1. PtIr3 in Pm-3m: DFT-r2SCAN mass per unit volume 22.15 g/cm3, E_coh 6.66 eV atom⁻¹, total DOS at the Fermi energy 1.319 per eV per atom
2. CuPt-ordered Ga2AsP: optB86b-vdW mass per unit volume 4.67 g/cm3, decomposition energy ΔE_d (compound minus competing phases) 10 meV per atom